Computed values

TiMoGe2Si2 [Amm2]
functional: HSE03
density of electronic states g(E) within roughly 0.2 eV on either side of the Fermi level: 0.356 states/eV per atom

TaRhIr2 [P4/mmm]
functional: hybrid DFT (HSE06)
theoretical band gap Eg: 0.00 eV

Al4N3P [Pm]
functional: HISS
volume: 12.3 Å3/atom

B1 PbSe, (110) biaxial strain, ε = +2.4%
functional: HSE12
theoretical Eg^dir: 0.999 eV
ΔE vs. the undeformed cell: 9.780 meV atom⁻¹
average in-plane normal stress (+ tensile, − compressive): 2.157 GPa
observed: unstrained PbSe (rocksalt, Fm-3m): smallest direct gap = 0.29 eV (300 K)

Ge₂BiSbSe₅ [Cm]
functional: MS-B86bl
volume: 27.1 Å3/atom

Pd₂Ag₂Al [I4/mmm], strained +1.5% in shear between [100] and [001]
functional: DFT (r2SCAN)
density of electronic states g(E) within roughly 0.2 eV on either side of the Fermi level: 0.250 states/eV per atom
ΔE vs. the undeformed cell: 0.641 meV atom⁻¹
τ: 0.911 GPa

tetragonal PbTiO3 [P4mm], +2% uniaxial strain along [100]
functional: evGW0@r2SCAN
theoretical band gap Eg: 3.93 eV

Ba₂AlO₃Br [P4/nmm]
functional: PBEsol+D3(BJ)
theoretical Eg^dir: 3.426 eV

SrCa₂Zr₃N₆ [C2/m]
functional: DFT (PBEsol)
remark: doubtful
low-frequency dielectric constant: 105.1

Cu2AgC3N3S3 [Cm]
functional: HSE03
volume: 19.6 Å3/atom

Zr₂SiGeO₈ [I-4m2]
functional: DFT (PBEsol)
theoretical band gap Eg: 4.68 eV

CrRu [Pm-3m]
functional: DFT (PBEsol)
density of electronic states g(E) within roughly 0.4 eV on either side of the Fermi level: 1.446 states/eV per atom
DOS spin polarization near EF: 58.90 %
highest Γ-point phonon frequency of the simulation cell: 258.9 cm^-1
largest local spin magnetic moment μ_spin: 1.696 μ_B